## Al3Sc (space group Pm-3m), Mg on Sc's site at the coherent twin boundary on (111), a mirror twin
PBEsol on rescaled r2SCAN geometries (VASP) results
remark: not checked against measurements
E$_{seg}$ at the site nearest the fault plane, negative for binding: -0.105 eV

## non-crystalline In–Ga–Zn oxide with [In]:[Ga]:[Zn] = 3:1:2, O atom (neighbours Ga at 1.89 Å (which has 4 O), Ga at 1.90 Å (3 O), Zn at 2.05 Å (4 O), Zn at 2.37 Å (4 O); 2.36 Å from the defect) at an O vacancy (charge 0; the missing O was bonded to 1 In, 1 Ga and 2 Zn; nearest metals Ga at 1.7 Å, In at 1.9 Å, Zn at 2.4 Å, Zn at 2.9 Å and Zn at 2.9 Å)
LAK on r2SCAN geometries results
remark: such values missed their lab check; a learned potential made the glass; includes a lasting rearrangement of the glass
¹⁷O C_Q: 3.49 MHz
quadrupolar asymmetry: 0.37

## step in which adsorbed CCCH$_{2}$CH(O)O and adsorbed O react to give adsorbed CCCHCH(O)O and adsorbed OH on W(110)
rev-vdW-DF2 results
remark: this method missed its lab check
barrier height from the separately adsorbed reactants: 2.11 eV

## the gas-phase dissociative electron attachment e⁻ + RuH2(CO) → RuH(CO) + H⁻
B2GP-PLYP-D3(BJ)//ωB97X-D3(BJ) results
remark: not checked against measurements
thermochemical reaction threshold ΔE(0 K): 2.37 eV

## cubic titanium carbide, Ag at the Ti position
PBEsol results
remark: not checked against measurements
V$_{rel}$: 3.1 Å3
strain derivative of the formation energy under tensile biaxial strain in the (001) plane: -82 meV/%
strain derivative of the defect formation energy under uniaxial tension along [100]: -33 meV/%

## the gas-phase reaction TaHCl4 → TaCl4 + H
ωB97M(2)//PBE0-D3(BJ) results
remark: not checked against measurements
bond-breaking enthalpy at 298 K: 245.5 kJ/mol

## CoCl$_{2}$(a) + H(a) → CoCl(a) + HCl(a) on CoSi$_{2}$(111) (Si-terminated)
r2SCAN+rVV10//rev-vdW-DF2 results
remark: the same calculation in rev-vdW-DF2 missed its lab check; the saddle is only one stage's, and another may be higher; DFT didn't follow the whole path; the top lies below the separated reactants or products
barrier height from the separately adsorbed reactants: 1.08 eV

## monoclinic zirconia (space group P2$_{1}$/c, monoclinic), complex formed by N at the O position and Cl at the O position, charge 0, on the O site with 3 Zr at 2.05 to 2.16 Å and the O site with 4 Zr at 2.15 to 2.27 Å, atom: N with 4 Zr at 2.12 to 2.21 Å and 4 O at 2.56 to 2.72 Å, part of the defect
PBEsol ΔSCF on r2SCAN geometries results
remark: such values missed their lab check
N 1s core-level binding energy shift relative to substitutional N on the O site in charge state -1: 0.24 eV

## gas-phase reaction CH2CCHC(CH2)OH → CH2CCCCH2 + H2O
transition-state theory on ωB97M(2)//PBE0-D3(BJ) with Lindemann falloff results
remark: the same calculation in ωB97M-V missed its lab check on main-group rates
log10 of the pressure-dependent rate constant in s⁻¹ at 300 °C and 100 Pa of N$_{2}$: -15.9

## gaseous Zr(C4H14NSi2)(OiPr)(C5H5)2 (C4H14NSi2 has SMILES C[SiH](C)[N-][SiH](C)C), from the crystal with space group P21/c, 4 formula units per primitive cell, an ordered model of a disordered crystal
rev-vdW-DF2 results
dipole moment μ: 2.45 D
⟨Zr–O⟩: 1.958 angstrom
⟨Zr–N⟩: 2.131 angstrom
⟨Zr–C⟩: 2.578 angstrom

## amorphous SiO$_{2}$ with a surface OH concentration of 4.1 per nm², reaction O-H* + O-Hf(MeCp)2(OMe)* → (O)2Hf(MeCp)2* + MeOH (later ligand exchange; following O-H* + Hf(MeCp)2Me(OMe) → O-Hf(MeCp)2(OMe)* + CH4; the grafted Hf is bonded to one O of the surface), slab model with a 1.45 nm² lateral cell
rev-vdW-DF2//r2SCAN+rVV10 results
remark: r2SCAN+rVV10 missed its lab check on barriers; one patch of a glass that a learned potential made
activation energy: 0.86 eV
E$_{a}$,rev (from adsorbed products): 0.21 eV
maximum uphill energy along the full pathway through desorption, from any state to any later one: 1.01 eV

## pristine surface of amorphous InGaZnO$_{4}$, surface O atom (bonded to Ga, and to Mo of the adsorbate; 0.2 Å below the adsorbate-free surface's top heavy atom) beside intact adsorbed MoF6, surface coverage 0.86 nm⁻²
PBEsol ΔSCF on r2SCAN+rVV10 geometries results
remark: its lab check passed, but had no case like this; one small patch, and a learned potential made the glass; partly dissociated, with a bond stretched by over 18%; a bond of the surface opens; less sure, as electrons probably drifted into a level that the hole pulls down
O 1s core ionization energy (relative to the vacuum level of the surface with no adsorbate, calibrated using one experimental peak): 538.00 eV
O 1s CLS relative to the substrate component: 1.91 eV

## amorphous In-Ga-Zn oxide (In:Ga:Zn = 5:1:3), O atom (bonded to 2 In and 2 Zn at 1.95 to 2.40 Å), defect-free, quenched sample 4
LAK on r2SCAN geometries results
remark: such values missed their lab check; a learned potential made the glass
¹⁷O C_Q: 2.44 MHz

## [ZrF$_{3}$(OH)(H$_{2}$O)$_{4}$](aq) ⇌ [ZrF$_{3}$(OH)$_{2}$(H$_{2}$O)]⁻(aq) + 2 H$_{2}$O + H⁺(aq)
DLPNO-CCSD(T)/CBS//B3LYP-D4 plus ωB97M-V/SMD solvation with no outer waters and a literature proton hydration energy results
remark: the same calculation in ωB97M-V/SMD missed its lab check; the method's mean absolute error on like measurements is 4.4 log units
acid ionization constant (pK_a) at 25 °C: 0.8

## polar orthorhombic (Pca21) ZrO2 with Y on 6.25% of the cation sites and Ta on 6.25% of the cation sites, (001) film at 0% biaxial strain, one quasi-random Zr28Y2Ta2O64 cell, uniform polarization reversal with the polar and spacer layers swapping roles
HSE06 on r2SCAN+rVV10 geometries results
calculated bandgap (at the transition state): 5.54 eV

## amorphous In-Ga-Zn oxide (In:Ga:Zn = 1:1:4), O atom (bonded to 1 In and 3 Zn; 3.62 Å from the defect) at an O vacancy (charge 0; the missing O was bonded to 1 Ga and 3 Zn; nearest metals Zn at 1.5 Å, Ga at 1.6 Å, Zn at 2.2 Å, Zn at 2.6 Å and Zn at 2.8 Å)
r2SCAN results
remark: such values missed their lab check; a learned potential made the glass; includes a lasting rearrangement of the glass
¹⁷O C_Q: -1.92 MHz
quadrupolar asymmetry: 0.73

## magnesium oxide (MgO), P at the O position, charge +2, spin 1/2, about C2 symmetry, nucleus: O with 1 P at 1.74 Å and 4 Mg at 2.07 to 2.26 Å, 1.74 Å from the atom with the most spin
r2SCAN on HSE06 geometries results
remark: this charge is never the stable one
oxygen-17 quadrupole coupling constant (QCC): -8.88 MHz
site spin magnetisation (Voronoi-cell integration): 0.043 electrons

## pyridine adsorbed on amorphous Al2O3 with 7.2 OH per nm², coverage 0.90 × 10¹⁴ cm⁻², molecular state
r2SCAN+rVV10 results
remark: one small patch, and a learned potential made the glass; the surface is metastable, as it has a lower form
Bader charge on the adsorbate (net, positive for electron loss): 0.01 e
vacuum level shift upon adsorption: -1.06 eV

## the aqueous reaction H2O2 + Si(OH)3(SiH3) → H2O + Si(OH)3(OSiH3), undissociated molecules at 1 mol/L in pure water, no explicit solvent
LC-ωPBE-D3(BJ)/SMD//B3LYP-D4 results
remark: checked against only a few measurements
Gibbs free energy of reaction at 25 °C: -535.5 kJ/mol

## Cu(111) (clean surface), reaction RuO4 → RuO3* + O* at a full inhibitor layer of benzotriazole (bound by benzotriazole → C6H4N3* + ½ H2; 4.7 per nm²), 1.48 nm² of surface per supercell
r2SCAN+rVV10 results
remark: the inhibitors move aside, over an unknown barrier
Ru–O distance between the reacting atoms in the transition state: 2.72 angstrom
Ru–Cu distance between the reacting atoms in the transition state: 2.69 angstrom
O–Cu distance between the reacting atoms in the transition state: 1.86 angstrom

## wurtzite GaN (space group P63mc), Sr on Ga's site, in its lowest form at each charge
r2SCAN results
remark: not checked against measurements
Ω$_{rel}$ at q = 0: 15.4 Å3
rate of change of formation energy with (001) in-plane biaxial tensile strain at charge 0: -323 meV/%
strain derivative of the defect formation energy for uniaxial stress along [100] (tensile strain positive), charge state 0, minimum over defect orientations: -115 meV/%
rate of change of the formation energy with uniaxial-stress tensile strain along [100], q = 0, highest value over orientations: -96 meV/%

## *CH$_{3}$N(C)CH$_{2}$ → *CH$_{3}$N(C)CH + *H over Ru(0001)
RPBE//rev-vdW-DF2 results
E$_{a}$ from the adsorbed reactant: 0.71 eV

## the gas-phase dissociation WOCl4(NHMe2) → WCl4(NHMe2) + O
PBE0-D3(BJ)//ωB97X-D3(BJ) results
remark: not checked against measurements
bond cleavage energy at 0 K: 5.59 eV

## gas-phase negative ion formation via e⁻ + TaH$_{2}$Cl$_{2}$ → TaH$_{2}$Cl⁻ + Cl
r2SCAN-D4//ωB97X-D3(BJ) results
remark: not checked against measurements; a ground state's spin is unsure
thermochemical reaction threshold ΔE(0 K): 3.99 eV